Computed values

With r2SCAN with HSE06 band edges, we obtain for a N-on-O substitution in Ag₂PO₃F (C2/c) (8f site at (0.18, 0.34, 0.32), most favorable growth conditions for the defect) (remark: further charges may be stable) a charge-state 0 formation energy (EF at the VB maximum) of 3.80 eV and a charge-state -1 formation energy (EF at the VB maximum) of 5.34 eV.